DFT results

cubic GaP, zinc incorporated on the gallium sublattice paired with a phosphorus vacancy defect, charge +1, spin 1/2, about C3v symmetry, nucleus: P with 4 Ga at 2.32 to 2.39 Å, 2.32 Å from the atom with the most spin, mean of 6 alike; PBEsol on HSE06 geometries (remark: this charge is never the stable one; the isotropic part lacks core polarization; in a test radical the isotropic part was over 25% off the all-electron value); isotropic hfcc a(³¹P): 3.29 MHz; ³¹P dipolar HFC A_dip (A∥ = A_iso + 2A_dip): 3.50 MHz
cubic InP (F4̄3m, No. 216), oxygen incorporated on the phosphorus sublattice paired with silicon incorporated on the indium sublattice, charge +1, spin 1/2, about Cs symmetry, nucleus: P with 4 In at 2.54 to 2.57 Å, 2.54 Å from the atom with the most spin, mean of 2 alike; r2SCAN on HSE06 geometries (remark: this charge is never the stable one; the isotropic part lacks core polarization); isotropic hfcc a(³¹P): 78.5 MHz; ³¹P dipolar HFC A_dip (A∥ = A_iso + 2A_dip): 16.2 MHz